compound, space group, case, theory, result
CoNi3GeSi3, R3, -, HSE06, density of states within about 0.4 eV of the Fermi energy 0.217 states/eV per atom
B4W, P63/mmc, "(10-10) surface plane, t_film = 7.6 Å", HSE06, density of states within about 0.2 eV of the Fermi energy 0.215 states/eV per atom
BaMgO2, P4/nmm, "(100) surface plane, t_film = 9.8 Å", PBEsol, electron affinity (EA) 1.35 eV
MgLaSn2, I-42m, -, r2SCAN, a-axis length 8.369 Å; c-axis lattice parameter 12.55 Å
Co2Ni5Pd2, C2/m, -, PBEsol, volume 11.4 A^3/atom
C3Ta2Ti, P-3m1, "Cl at the C position (Cl_C) (site 4 of 4), 1 of 24 replaced", r2SCAN+SOC, energy of substitution 3.07 eV
Ir5La2Ni5, Pmmm, "Cu at the Ir position (Cu_Ir) (next to 4 Ir and 4 Ni), 1 of 10 replaced", HSE06, density of states within about 0.4 eV of the Fermi energy 0.557 states/eV per atom
NbRu4CuAl4, Amm2, "neutral Al-on-Ru antisite (next to 4 Al, 4 Nb and 6 Ru), 40-atom cell, from the pure elements", SevenNet-0 (machine-learned potential), E_f 0.10 eV